DFT results

## Sr₃LaMn₂W₂O₁₂ (#1), at 600 K
r2SCAN+U results
median free path (heat carriers): 16 nm
median speed (heat carriers): 2.8 km/s
median lifetime (heat carriers): 4.7 ps

## beta-tridymite SiO₂, holes
HSE06 with spin–orbit coupling results
Seebeck coefficient at 600 K (doping 1e+18 per cm³): 814 μV/K
Seebeck coefficient at 600 K (doping 1e+19 per cm³): 616 μV/K
Seebeck coefficient at 600 K (doping 1e+20 per cm³): 417 μV/K
Seebeck coefficient at 600 K (doping 1e+21 per cm³): 218 μV/K